First-principles data

| compound | symmetry | system | method | remark | γ<sub>surf</sub> [J/m²] |
|---|---|---|---|---|---|
| ordered Cd<sub>0.5</sub>Zn<sub>0.5</sub>S | Pmn2<sub>1</sub>, orthorhombic | (110) face, 6.8 Å slab | rev-vdW-DF2 | doubtful: it includes the strain energy of another functional's geometry | 0.5 |